Computed values

Compound & Space group & System & Theory & E$_{vac}$ − E$_F$ [eV] \\
\hline
RbCu$_2$S$_3$ & Cmcm & (131) surface plane & DFT (r2SCAN) & 4.52 \\
Ti5P3 & P63/mcm & (10-10) surface & DFT (r2SCAN) & 4.27 \\
Y$_2$CoRu$_3$ & R$\bar{3}$m & (10$\bar{1}$1) surface plane & DFT (r2SCAN) & 2.86 \\
TmMn$_4$Si$_2$ & Cmmm & (010) surface plane & DFT (r2SCAN) & 3.27 \\
TiV$_2$C$_2$ & R$\bar{3}$m & (01$\bar{1}$5) surface plane & DFT (r2SCAN) & 4.43 \\
Li3SrPd & P21/m & (011) surface & DFT (r2SCAN) & 2.54 \\
Fe6Ga & C2/m & (010) surface & DFT (r2SCAN) & 4.70 \\
Sc$_6$Te$_2$Se & C2/m & (101) surface plane & DFT (r2SCAN) & 3.03 \\